According to r2SCAN+rVV10, monoclinic C₆H₁₁N₃ (C2/c) has a nearest neighbours (H–N) of 1.04 Å, a nearest neighbours (C–H) of 1.09 Å and a nearest neighbours (C–N) of 1.31 Å.

According to DFT (r2SCAN), tetragonal Ti₂Ni₂RhIrGa₂ (P4̄m2) has a nearest neighbours (Ni–Ga) of 2.59 Å, a nearest neighbours (Rh–Ga) of 2.59 Å, a nearest neighbours (Ti–Ir) of 2.60 Å and a nearest neighbours (Ti–Ni) of 2.60 Å.

At the r2SCAN+rVV10 level, monoclinic NpICl₃ (P2₁/m) shows a nearest neighbours (Np–Cl) of 2.49 Å and a nearest neighbours (Np–I) of 2.90 Å.

According to DFT (r2SCAN), Pd3ZnIn2 (P4/mmm) has a nearest neighbours (Pd–Zn) of 2.68 Å and a nearest neighbours (Pd–In) of 2.80 Å.